Simulation summary

[r²SCAN] Sn2Zn2SrBa (#164), ε_biax = -1.6% in the (0001) plane: unit cell dimension a = 4.581 angstrom, c lattice constant = 9.696 angstrom, calculated density = 5.590 g/cc, average nearest-neighbor distance = 2.953 angstrom, d_min(Zn–first shell) = 2.645 angstrom, maximum first-shell bond length around zinc = 2.645 angstrom